When Mo substituting for Mn in MnIr7 (I4/mmm) (1 in 4) is calculated with GGA-PBEsol, the density of states N(E) averaged over approximately EF ± 0.4 eV is 0.883 states/eV per atom, the spin polarisation in the vicinity of the Fermi level is 4.92 %, the net spin magnetic moment per cell is 3.062 μ_B and the maximum site-projected spin moment is 2.984 μ_B. When Sn(Ga) (site 2 of 2) in Ti4AuGa3 (P4/mmm) (1 out of 12) is calculated with r²SCAN, the density of states N(E) averaged over approximately EF ± 0.4 eV is 0.716 states/eV per atom. When Ge substituting for Al (7-fold site) in YPd4Al3 (R-3m) (1 in 12) is calculated with N12, the density of states N(E) averaged over approximately EF ± 0.4 eV is 0.446 states/eV per atom. We ran r²SCAN+rVV10 on Nb2TiMoC4 (I-4m2) and found that its density of states N(E) averaged over approximately EF ± 0.4 eV is 0.407 states/eV per atom. We ran r²SCAN on Cu(Mg)[0] in MgLa2Cu3Zn4 (P-4m2) (40-atom simulation cell) and found that its density of states N(E) averaged over approximately EF ± 0.4 eV is 0.674 states/eV per atom. We ran DFT-LDA on NiSn6Bi (C2/m) and found that its density of states N(E) averaged over approximately EF ± 0.4 eV is 0.476 states/eV per atom. When SrMg2InGe (I4mm) is calculated with r²SCAN+rVV10, the density of states N(E) averaged over approximately EF ± 0.4 eV is 0.251 states/eV per atom. We ran HSE on Co(Au) in TiAu4 (C2/m) (1 out of 24) and found that its density of states N(E) averaged over approximately EF ± 0.4 eV is 0.233 states/eV per atom. When Ag substituting for Ti in B2 TiRu (Pm-3m) (1 in 16) is calculated with MS-PBEl, the density of states N(E) averaged over approximately EF ± 0.4 eV is 0.336 states/eV per atom. When Zn(Cu) (site 1 of 3) in La2NiCu3Si4 (P-4m2) (1 out of 9) is calculated with SOGGA11, the density of states N(E) averaged over approximately EF ± 0.4 eV is 0.364 states/eV per atom. We ran HSE on Bi(Nb) in Rb2NbCl6 (Fm-3m) (1 out of 4) (remark: doubtful: the average over energy may be far from the value at the Fermi level itself, and can even change the other way) and found that its density of states N(E) averaged over approximately EF ± 0.4 eV is 0.545 states/eV per atom. We ran GGA-PBEsol on In(Ir)[0] in IrInO4 (P2_1/c) (24-atom simulation cell) and found that its density of states N(E) averaged over approximately EF ± 0.4 eV is 0.525 states/eV per atom. When Cr substituting for Fe (site 1 of 4) in Fe4Co4PtNi (P4mm) (1 in 16) is calculated with r²SCAN, the density of states N(E) averaged over approximately EF ± 0.4 eV is 0.483 states/eV per atom, the spin polarisation in the vicinity of the Fermi level is -31.50 % and the maximum site-projected spin moment is 3.114 μ_B. We ran OFR2 on V(Zr)[0] (15-fold site) in Zr3InN (Cmcm) (30-atom simulation cell) and found that its density of states N(E) averaged over approximately EF ± 0.4 eV is 0.646 states/eV per atom. We ran HSE on In(Te)[0] in Y10In3Te3 (P-62m) (32-atom simulation cell) and found that its density of states N(E) averaged over approximately EF ± 0.4 eV is 0.539 states/eV per atom. When Zr4Mo4CN7 (Pm) is calculated with HSE12s, the density of states N(E) averaged over approximately EF ± 0.4 eV is 0.317 states/eV per atom. We ran r²SCAN on Co(Fe) (4-fold site) in Fe3B2 (P4/mbm) (1 out of 24) and found that its density of states N(E) averaged over approximately EF ± 0.4 eV is 0.409 states/eV per atom, its spin polarisation in the vicinity of the Fermi level is -29.81 %, its net spin magnetic moment per cell is 56.26 μ_B and its maximum site-projected spin moment is 2.734 μ_B. When a neutral Zr-on-Cu antisite in Zr3CuAl3Si2 (P31m) (54-atom cell) is calculated with GGA-PBEsol, the density of states N(E) averaged over approximately EF ± 0.4 eV is 0.507 states/eV per atom. We ran HISS on ordered Sn0.5Ge0.25Si0.25 (Cm) and found that its density of states N(E) averaged over approximately EF ± 0.4 eV is 0.009 states/eV per atom. When Mg(Au)[0] (site 2 of 5) in MgMnAu14 (P4/mmm) (32-atom simulation cell) is calculated with r²SCAN+rVV10, the density of states N(E) averaged over approximately EF ± 0.4 eV is 0.302 states/eV per atom, the spin polarisation in the vicinity of the Fermi level is -8.65 %, the net spin magnetic moment per cell is 9.274 μ_B and the maximum site-projected spin moment is 4.474 μ_B. When In(Al) (site 2 of 2) in Al4Zr2C5 (R-3m) (x_In = 25%) is calculated with AM05, the density of states N(E) averaged over approximately EF ± 0.4 eV is 0.157 states/eV per atom. When Zr2Zn3Al2Sn (F222) is calculated with OFR2, the density of states N(E) averaged over approximately EF ± 0.4 eV is 0.260 states/eV per atom. When W(Sc) in ScNiZn4 (Pmma) (1 out of 4) is calculated with DFT-LDA, the density of states N(E) averaged over approximately EF ± 0.4 eV is 0.453 states/eV per atom. We ran r²SCAN on a neutral Pd vacancy (site 7 of 7) in Pt3Pd13 (Amm2) (32-atom cell) and found that its density of states N(E) averaged over approximately EF ± 0.4 eV is 1.562 states/eV per atom. We ran DFT-LDA on V8Ga4B3C (R3m) and found that its density of states N(E) averaged over approximately EF ± 0.4 eV is 0.512 states/eV per atom. We ran r²SCAN+D3(BJ)-ATM on N(i)[0] in Sr6N2OF3 (C2/m) (36-atom simulation cell) and found that its density of states N(E) averaged over approximately EF ± 0.4 eV is 0.001 states/eV per atom. We ran MS0 on Mg2Sc3Cu (P4/mmm) and found that its density of states N(E) averaged over approximately EF ± 0.4 eV is 0.796 states/eV per atom. When Sc substituting for Zr in Zr2RuPt3Si4 (P-4m2) (1 in 8) is calculated with GGA-PBEsol, the density of states N(E) averaged over approximately EF ± 0.4 eV is 0.368 states/eV per atom. When Co3Cu4Al (P3m1) is calculated with WC, the density of states N(E) averaged over approximately EF ± 0.4 eV is 0.681 states/eV per atom, the spin polarisation in the vicinity of the Fermi level is -47.07 % and the maximum site-projected spin moment is 1.657 μ_B. When Ni5AgIn9 (P31m) is calculated with HSE, the density of states N(E) averaged over approximately EF ± 0.4 eV is 0.241 states/eV per atom. When Pt(Ge) in Hf3Ge2 (P4/mbm) (1 out of 12) is calculated with r²SCAN, the density of states N(E) averaged over approximately EF ± 0.4 eV is 0.641 states/eV per atom. When Ge(C) in disilicon carbide (I4_1/amd) (1 out of 10) is calculated with GGA-PBEsol, the density of states N(E) averaged over approximately EF ± 0.4 eV is 0.176 states/eV per atom.